DFT results

HSE06 predicts that a Mn-on-Ti substitution in 1T-TiSe₂ (#164) (1 out of 9) has an average DOS within approximately ±0.4 eV of the Fermi level of 0.156 states/eV per atom, a degree of spin polarisation around EF of 38.84 %, a total magnetization of the cell of 3.1 Bohr magnetons and a maximum atom-resolved spin moment of 3.666 Bohr magnetons.
BEEF-vdW predicts that a neutral Zn vacancy in Ag9Zn2Ga (P4/mmm) (24-atom cell) has an average DOS within approximately ±0.4 eV of the Fermi level of 0.296 states/eV per atom.
r2SCAN predicts that a Zr-on-Sc substitution in Sc₂IrCu (#225) (1 out of 16) has an average DOS within approximately ±0.4 eV of the Fermi level of 0.560 states/eV per atom.
r2SCAN+rVV10 gives SrAuSbSe₃ (#11) an average DOS within approximately ±0.4 eV of the Fermi level of 0.083 states/eV per atom.